Calculated properties

According to r²SCAN, orthorhombic Zr3AlSe (space group Cmcm) (at the lattice parameters of Zr3AlS) has a bulk modulus of 143 GPa. At the r2SCAN+D3(BJ) level, monoclinic HfTiS3Se (space group Pm) shows a bulk modulus of 40 GPa. At the MACE-MPA-0 (machine-learned potential) level, tetragonal ZrInAl2 (space group P4/mmm) shows a bulk modulus of 92 GPa. At the GGA-PBEsol level, monoclinic Pb3BeSSe3 (space group Cm) shows a bulk modulus of 27 GPa. At the r²SCAN level, cubic Ba2RuZnO6 (space group Fm-3m) (remark: not the ground state) shows a bulk modulus of 141 GPa. At the SevenNet-l3i5 (machine-learned potential) level, hexagonal Na2NbVS4 (space group P-6m2) shows a bulk modulus of 60 GPa. At the rVV10 level, triclinic C23H12F3NO6Te4 (space group P-1) shows a bulk modulus of 12 GPa. At the PET-OMat-S (machine-learned potential) level, cubic VGa12 (space group Im-3) shows a bulk modulus of 57 GPa. According to MACE-MPA-0 (machine-learned potential), tetragonal Fe4CoSn4 (space group I4/m) has a bulk modulus of 57 GPa. At the PET-OMAD-S (machine-learned potential) level, monoclinic Ru7Al3 (space group C2/m) shows a bulk modulus of 246 GPa. At the GGA-PBEsol level, tetragonal Mg2Sc2Cu (space group I4/mmm) shows a bulk modulus of 57 GPa. According to PET-OMat-S (machine-learned potential), tetragonal Cr3NiAl4 (space group P4/mmm) has a bulk modulus of 121 GPa. At the GGA-PBEsol level, tetragonal MgAu2CoC (space group P4/mmm) shows a bulk modulus of 151 GPa. According to GAM, tetragonal Co2NiSn (space group P4/mmm) (remark: doubtful) has a bulk modulus of 135 GPa. At the r²SCAN level, monoclinic ScYSe3 (space group P21/m) shows a bulk modulus of 39 GPa. At the PET-OMat-S (machine-learned potential) level, CaNiSi2 (space group P63/mmc) shows a bulk modulus of 78 GPa. At the PET-OMat-S (machine-learned potential) level, tetragonal MnCo4Ga5 (space group P4/mmm) shows a bulk modulus of 151 GPa. At the LDA level, trigonal GeBi2Sb2Te7 (space group P-3m1) shows a bulk modulus of 44 GPa. At the PET-OMat-S (machine-learned potential) level, monoclinic ScBi2AlGaN5 (space group Cm) shows a bulk modulus of 108 GPa. At the GGA-PBEsol level, tetragonal MnCu2Ga (space group P4/mmm) (remark: not the ground state; doubtful: it relaxed to a cell whose proportions differ from the given one's by over 8%) shows a bulk modulus of 147 GPa. According to r²SCAN, cubic NbFe2 (space group Fd-3m) has a bulk modulus of 181 GPa. At the PET-MAD-S 1.6 (machine-learned potential) level, trigonal RbRaF6 (space group P-3) shows a bulk modulus of 34 GPa. At the GGA-PBEsol level, gamma′-trinickel aluminide shows a bulk modulus of 204 GPa. Experimentally, it has a bulk modulus of 174.3 GPa (γ'). According to MACE-MPA-0 (machine-learned potential), Co2Cu4AgPt (space group Pmm2) has a bulk modulus of 139 GPa.